[rev-vdW-DF2//r²SCAN+rVV10] HNMe2 adsorbed on Ge(100)-(2×1), with one Cl on each dimer atom, 0.78 intact molecules per nm² (remark: not checked against measurements): adsorption energy (negative if bound) = -0.52 eV
[HSE06] interstitial H at the interface between SiO2 and Si0.75Ge0.25(001) strained to the Si lattice, amorphous SiO2 layer, 5.6 Å away from interface 1, bonded to 1 oxygen when the charge is +1 and to 1 silicon when it is -1 (remark: one site in one model; its depth differs with its charge; this method missed its lab check; includes rebonding): mass-weighted displacement ΔQ between the charge states (+1/-1) = 8.0 amu^½ Å
[RPBE ΔSCF on r²SCAN+rVV10 geometries] clean C54-TiSi2(001), surface Ti atom (bonded to 8 Si, and to O of the adsorbate; level with the adsorbate-free surface's top heavy atom) beside intact adsorbed iPrOH, θ = 0.64 nm⁻² (remark: its lab check passed, but had no case like this; the thin slab distorts; the surface is metastable, as it has a lower form): core-level Ti 2p3/2 binding-energy shift (relative to the substrate's own line) = 0.67 eV
[PW6B95-D3(BJ)//ωB97X-D3(BJ)] the reactant complex of the gas-phase reaction CoCp(CO)2 + Si(OH)(NH2)3 → Co(OSi(NH2)3)(CO)2 + CpH, singlet; second reactant: a molecular model of a silanol on nitride; surface modeled: silicon nitride (remark: not checked against measurements): enthalpy at 298 K relative to the separated reactants = -24.5 kJ/mol
[LAK ΔSCF on r²SCAN geometries] amorphous 1:3:6 indium-gallium-zinc oxide, Ga atom (neighbours O at 1.80, 1.83 and 1.85 Å; H at 1.66 Å; nearest metal Zn at 3.09 Å; 1.66 Å from the defect) at an O vacancy holding two H (charge 0; as two H on metals; the missing O was bonded to 1 In, 1 Ga and 2 Zn; nearest metals Ga at 1.8 Å, Zn at 1.8 Å, Zn at 2.5 Å, In at 2.9 Å and Zn at 3.5 Å) (remark: not checked against measurements; a learned potential made the glass; includes a lasting rearrangement of the glass): core-level Ga 2p binding-energy shift (relative to its element's mean in the defect-free film) = 0.01 eV
[r²SCAN] monoclinic hafnium oxide [P2_1/c], diffusion of interstitial Zr, path: the lowest for long-range travel along one line, charge +4 (remark: a rival form or path lies close; not checked against measurements): migration volume (positive if pressure raises the barrier) = 8.6 Å³, slope of the migration barrier with tensile biaxial strain in the (001) plane = 60 meV/%, slope of the migration barrier with tensile strain under uniaxial stress along [100] = -81 meV/%
[PBE0-D3(BJ)//ωB97X-D3(BJ)] the gas-phase dissociative electron attachment e⁻ + Ti(C5Me5)(OMe) → Ti(C5Me5) + OCH3⁻ (remark: not checked against measurements; a ground state's spin is unsure): thermochemical threshold energy at 0 K = 3.45 eV
[optB88-vdW//rev-vdW-DF2] Mo(HF)(NH)F3 adsorbed on Mo/N-terminated β-Mo2N(001) (remark: the same calculation in rev-vdW-DF2 missed its lab check): formation energy (against Mo(s), HF(g), NH3(g) and H2(g)) = -5.48 eV
[PBEsol] wurtzite GaN with Ca on 4.17% of the cation sites and Nb on 2.08% of the cation sites, stress-free, one quasi-random Ga45Ca2NbN48 cell (remark: not checked against measurements): longitudinal sound speed along c at open circuit = 7.61 km/s
[r²SCAN] NiAl (nickel monoaluminide) [Pm-3m], [111] tensile test at a constant confining pressure of 8 GPa, other stresses relaxed, stress and strain measured from the hydrostatically compressed state: lowest phonon frequency (over a small supercell's wavevectors without the translations, negative if imaginary, at 12.5% tensile strain) = 1.38 THz
[rev-vdW-DF2] H2O2 on Rh(111) (remark: this method missed its lab check; some starts fell apart, so it may be short-lived): adsorption energy (negative if bound) = -0.63 eV, formation energy (against H2O(g) and H2(g)) = 2.81 eV
[ωB97M-V//ωB97X-D3(BJ)] gas-phase dissociation NsBu2⁺ (rearranged) → CH3CHNCH(CH3)CH2CH3 + C2H5⁺, parent molecule: di-sec-butylaminyl radical (remark: not checked against measurements): dissociation energy at 0 K = 4.25 eV